{"compound": "Ag1 Cs1 Ga2 I8", "space_group": "P-3, trigonal", "method": "r²SCAN+rVV10", "average Bader charge of Cs [e]": 0.85, "average Bader charge of Ag [e]": 0.41, "average Bader charge of Ga [e]": 1.04, "average Bader charge of I [e]": -0.42}